DFT results

Within r2SCAN meta-GGA, Th2N2Se [#164] (-1% uniaxial strain along [1-100]) is found to have a min. optical phonon freq. at Γ (imag. as negative) of 97.61 cm⁻¹, a mean high-frequency relative permittivity of 7.403 and a polarization-averaged long-wavelength refractive index of 2.721.

the Cu-Sn-Rh compound Cu9SnRh2 [#71] was studied in DFT-LDA (remark: doubtful: it includes the strain energy of another functional's geometry), where its energy relative to the composition-weighted average of Cu3Sn and Cu3Rh in their I4/mmm forms equals -20.98 meV atom⁻¹.

Ga5NP4 [#82] was studied in GFN1-xTB (tight binding), where its bulk modulus B_0 equals 71 GPa.

the Hf-Nb-Pd compound HfNb5Pd2 [#71] was studied in HSE12, where its DOS within ~0.4 eV of E_F equals 0.740 states/eV per atom.

Within r2SCAN+rVV10, the strontium nickel aluminum germanide SrNiAlGe2 [#107] is found to have a DOS within ~0.2 eV of E_F of 0.320 states/eV per atom.

SnZrS3Se [Cm] was studied in r2SCAN+D3(BJ), where its density ρ equals 4.447 g/cc, its mean nearest-neighbor separation equals 2.580 Å, its a-axis length equals 13.46 Å, its unit cell dimension b equals 3.696 Å, its c-axis length equals 6.491 Å and its conventional unit-cell parameter β equals 117.1 deg.

Within HSE06 hybrid DFT, Ag2Ba2SeTeF2 [#99] is found to have a min. optical phonon freq. at Γ (imag. as negative) of 47.36 cm⁻¹.

MgHg3S2Te2 [R3m] (+1% biaxial strain in the (0001) plane) was studied in MACE-MPA-0 (machine-learned potential) (remark: without LO-TO splitting), where its highest-frequency Γ mode without LO–TO splitting equals 257 cm⁻¹.

Within r2SCAN+rVV10, C54 TiSi2 [#70] (-1.6% biaxial strain in the (100) plane) is found to have a DOS within ~0.2 eV of E_F of 0.327 states/eV per atom, an energy relative to the unstrained structure of 9.553 meV atom⁻¹ and an average in-plane stress (σ_xx + σ_yy)/2 (tensile > 0) of -6.813 GPa.

Ni3Ru3W2MoNb3 [#2] was studied in DFT (PBEsol), where its bulk modulus B_0 equals 264 GPa.

Within TM, Sc2SbBi [P63/mmc] (at 1.5 GPa) is found to have an average volume per atom of 25.3 Å³ per atom.

Hf5BN4 [#87] (at 6 GPa) was studied in r2SCAN meta-GGA, where its (V − V_0)/V_0 equals -2.226 %.